First-principles data

With N12-SX, we obtain for the (001) surface of Cs2HgF4 (I4/mmm, tetragonal) (film thickness 7.1 Å) an ionization potential of 5.67 eV. Calculations on MgPbS2 (R-3m) with LDA yield a mean electron effective mass of 0.29 electron masses. Calculations on the (001) surface of TlFeBr3 (Pnma, orthorhombic) (film thickness 15.1 Å) with r²SCAN yield a largest spin moment on one atom of 3.592 μB. With rev-vdW-DF2, we obtain for a 2D sheet of 1T-TiS2 (3-layer stack) a work function of 6.00 eV. Calculations on the (110) surface of Cs2LiFeCl6 (Fm-3m, cubic) (film thickness 7.1 Å) with HSE06 (remark: not the ground state) yield a surface energy of 0.13 J/m². With PET-OMAD-S (machine-learned potential), we obtain for the (010) surface of Ba5RhAu2 (Pbam, orthorhombic) (film thickness 13.4 Å) (remark: doubtful: the cells may differ in a second way, such as a distortion that only some of them made, so their differences needn't come from the stated change) a surface energy of 0.14 J/m². With r²SCAN+rVV10, we obtain for As substituting for Fe in FeSn2 (Fmmm) (1 in 12) (remark: doubtful: it includes the strain energy of another functional's geometry) a substitution energy of 1.82 eV. With r²SCAN, we obtain for beryllium replacing aluminum (BeAl) in RuAl2 (Fddd, orthorhombic) (1 out of 32) a computed gap between filled and empty levels of 0.000 eV. With r²SCAN, we obtain for TiTa2Mo6 (P-31m, trigonal) a lattice constant a of 7.718 Å and a lattice constant c of 2.810 Å. Calculations on Zr8N2O (C2/m, monoclinic) with r²SCAN yield a density of states within about 0.4 eV of the Fermi level of 0.561 states/eV per atom. Calculations on Y2Pd2Cu3 (C2/m, monoclinic) with LDA yield a density of states within about 0.2 eV of the Fermi level of 0.486 states/eV per atom. With optB88-vdW, we obtain for a 2D sheet of Ta2Mo3S10 a work function of 6.11 eV. Calculations on Pb substituting for Ta in A15 Ta3Au (Pm-3n) (1 in 24) with r²SCAN yield a lattice constant a of 5.235 Å, a mean distance from the doped site to its 14 nearest neighbours of 3.095 Å and a change in volume per atom of 1.114 %. With PET-OMat-S+D3(BJ) (machine-learned potential), we obtain for a neutral zirconium-on-tin antisite defect (ZrSn) (site 3 of 4) in ZrSn4S4Se6 (P3m1, trigonal) (45-atom supercell, elemental reference states) a formation energy of -2.32 eV. Calculations on scandium replacing aluminum (ScAl) (site 2 of 5) in TiAl3 (I4/mmm, tetragonal) (x_Sc = 4.17%) with r²SCAN+D3(BJ) yield a density of states within about 0.4 eV of the Fermi level of 0.434 states/eV per atom. Calculations on vanadium replacing manganese in MnPtSe4 (C2/m, monoclinic) (1 out of 6) with LDA (remark: not the ground state; doubtful: it includes the strain energy of another functional's geometry) yield a substitution energy of -0.59 eV. With r²SCAN, we obtain for CaLa2RhS2O4 (P-1) a net magnetic moment of 0.10 μB per atom. With PBEsol, we obtain for the (100) surface of CaPt3Si (I4mm, tetragonal) (film thickness 6.0 Å) a density of states within about 0.2 eV of the Fermi level of 0.339 states/eV per atom. With HSE06+D3(BJ), we obtain for a sheet of Ge3As2P (C2/m) (2 layers) a computed band gap of 1.59 eV. With HSE06, we obtain for the (101) surface of V8Mo (I4/mmm) (11.3 Å film) a density of states within about 0.2 eV of the Fermi level of 0.874 states/eV per atom. With HSE06, we obtain for the (11-20) surface of LiNbO3-type MgTiO3 (R3c, rhombohedral) (film thickness 7.6 Å) a computed smallest direct gap of 4.835 eV. Experiment gives bulk MgTiO3 (R-3) a band gap of 3.7 eV (298 K). With PBEsol, we obtain for the (001) surface of TaMo3 (P4/nmm) (12.7 Å film) a work function of 4.07 eV. Calculations on indium replacing lead (InPb) (site 1 of 2) in Pb2ZrNbO6 (R3m, rhombohedral) (1 out of 8) with r²SCAN yield a lattice constant a of 5.814 Å, a lattice constant c of 14.39 Å, a mean distance from the doped site to its 3 nearest neighbours of 2.763 Å and a change in volume per atom of -0.267 %. With r²SCAN, we obtain for Sn2Ge6SeS3Te4 (Pm) (remark: doubtful) a hole mass (harmonic mean over directions) of 0.071 m_e. Calculations on S substituting for Se (site 2 of 3) in SrPSe3 (P21/c) (1 in 24) with RS-DDH yield a computed widest gap near the Fermi level of 3.582 eV and a computed gap between filled and empty levels of 3.582 eV. Calculations on a neutral vacant lanthanum site (VLa) in LaAs5 (P21/m, monoclinic) (36-atom host supercell, As-rich regime) with PBEsol yield a formation energy of 1.61 eV. Calculations on Rb2TiBr4I2 (C2/m, monoclinic) with MS0 (remark: doubtful) yield a mean electron effective mass of 2.30 electron masses. Calculations on Mg2ZnNiO4 (Pm, monoclinic) with PBEsol yield a density of states within about 0.4 eV of the Fermi level of 0.285 states/eV per atom, a spin polarisation near the Fermi level of -96.78 % and a largest spin moment on one atom of 1.490 μB. Calculations on a neutral yttrium-on-palladium antisite defect (YPd) (11-fold site) in LaYPd4Al2 (P-6m2, hexagonal) (32-atom supercell, elemental reference states) with PBEsol yield a formation energy of 2.48 eV. Calculations on a neutral titanium-on-palladium antisite defect (TiPd) (next to 10 Pd and 2 Ti) in TiPd7 (Fm-3m, cubic) (32-atom supercell) with TM yield a density of states within about 0.4 eV of the Fermi level of 0.883 states/eV per atom. Calculations on a (110) surface slab of TaNiGa (thickness t ≈ 12 Å) with HISS+SOC yield a computed band gap of 0.00 eV. With rVV10, we obtain for bromine replacing iodine (Br(I)) in ZrVI6 (P-31m, trigonal) (1 out of 18) (remark: not the ground state) a net spin moment of the cell of 9 μB and a largest spin moment on one atom of 2.536 μB.